First-principles data

Compound  Space group  Method  Result
ilmenite-type ZnSnO3  R-3  HSE06 hybrid DFT  lowest optical phonon frequency at Γ (imaginary shown as negative) 115.5 cm⁻¹
CsScSe2  #166  r2SCAN meta-GGA  lowest optical phonon frequency at Γ (imaginary shown as negative) 60.77 cm⁻¹; orientation-averaged phonon thermal conductivity at 300 K 2.808 W m-1 K-1; κph(300 K) perpendicular to the c axis 3.176 W m-1 K-1; c-axis lattice thermal conductivity at 300 K 2.072 W m-1 K-1; mean phonon thermal conductivity κph at 300 K, excluding phonon-isotope scattering 2.830 W m-1 K-1